compound, space group, case, functional, remark, E_form [eV]
TiBaTe2H2, "Pmm2, orthorhombic", "neutral missing tellurium atom (10-fold site), 24-atom supercell, +0.75% in-plane biaxial strain, (100)-oriented in the ordered crystal's frame, pure-element reservoirs", PBE, -, 1.55
Ti2CN, "R-3m, rhombohedral", "neutral missing titanium atom, pure-element reservoirs, 28-atom supercell", LDA, doubtful: it includes the strain energy of another functional's geometry, 6.48
WMoP2Cl2, P3m1, "neutral Mo-on-W antisite, under +2.25% of biaxial strain in the (0001) plane, 24-atom cell, from the pure elements", PBE+D3(BJ), -, -0.43
ZnMg4O5, "I4/m, tetragonal", "neutral missing magnesium atom, pure-element reservoirs, 40-atom supercell", SevenNet-l3i5 (machine-learned potential), -, 6.92
Pt3Ni3Sb2, P-4m2, "neutral Pt vacancy (next to 6 Ni, 2 Pt and 4 Sb), 32-atom cell, from the pure elements", PET-MAD-S 1.6 (machine-learned potential), -, 0.50
nitratine (NaNO3), R-3c, "neutral N vacancy, 30-atom cell, from the pure elements", PBE, -, 2.72
SnGeO4, "Cmmm, orthorhombic", "neutral missing oxygen atom (next to 2 Ge and 1 Sn), pure-element reservoirs, 24-atom supercell", SevenNet-l3i5 (machine-learned potential), -, 3.44
Lu2YF9, "P-3m1, trigonal", "neutral missing fluorine atom (site 1 of 5), pure-element reservoirs, 36-atom supercell", PBEsol, -, 6.45
ferroelectric NbLiO3, -, "neutral missing niobium atom, pure-element reservoirs, 40-atom supercell", PET-OMat-S+D3(BJ) (machine-learned potential), -, 16.66
AlGaIn2O6, "R3, rhombohedral", "neutral antisite indium on the aluminum sublattice, pure-element reservoirs, 40-atom supercell", PET-OMAD-S (machine-learned potential), -, 4.19
Sn7Si, "P3m1, trigonal", "neutral missing silicon atom, Si-rich environment, 32 atoms per supercell", PBE+D3, doubtful, 0.52
PdPt3Si4, "Pm, monoclinic", "neutral missing palladium atom, pure-element reservoirs, 32-atom supercell", PBEsol, -, 1.82
monoclinic HfO2, -, "neutral interstitial oxygen, O-rich environment, 24 atoms per supercell", PBE, doubtful: it includes the strain energy of another functional's geometry, 1.97
hexagonal GeSb2Te4, R-3m, "neutral Te-on-Ge antisite, 28-atom cell, from the pure elements", SevenNet-l3i5 (machine-learned potential), -, 0.20
WGeSi, "I4mm, tetragonal", "neutral hydrogen in an interstitial position, pure-element reservoirs, 27-atom supercell", MACE-MPA-0 (machine-learned potential), -, 0.99
Mg3ZnO4, Pmmm, "neutral Mg vacancy (site 1 of 2), 32-atom cell, from the pure elements", MACE-MPA-0 (machine-learned potential), -, 5.99
AlCo2Fe3, "P4/mmm, tetragonal", "neutral carbon in an interstitial position, pure-element reservoirs, 24-atom supercell", MACE-MPA-0 (machine-learned potential), -, 1.54
ZrTi3Si8, Amm2, "neutral Si vacancy (next to 2 Si, 4 Ti and 2 Zr), 36-atom cell, from the pure elements", r2SCAN, doubtful: it includes the strain energy of another functional's geometry, 0.82
chalcopyrite CdGeAs2, "I-42d, tetragonal", "neutral missing cadmium atom, pure-element reservoirs, 32-atom supercell", r2SCAN, -, 2.38
ZnNi4Zr, "F-43m, cubic", "neutral missing zirconium atom, pure-element reservoirs, 24-atom supercell", LDA, doubtful: it includes the strain energy of another functional's geometry, 4.43
Ga3Al2P5, Cm, "neutral Ga interstitial, 30-atom cell, from the pure elements", PBE, -, 3.57
Zn3MgS4, "P3m1, trigonal", "neutral missing sulfur atom (site 3 of 4), (0001) biaxial strain ε = +1%, 32-atom cell, relative to the pure elements", PBEsol, -, 3.89
ZnCdSiO4, "I212121, orthorhombic", "neutral antisite zinc on the silicon sublattice, pure-element reservoirs, 28-atom supercell", r2SCAN+rVV10, doubtful: it includes the strain energy of another functional's geometry, 8.85
ZrTiN2, "P4/mmm, tetragonal", "neutral hydrogen in an interstitial position, pure-element reservoirs, 32-atom supercell", PBEsol, doubtful: it includes the strain energy of another functional's geometry, 1.52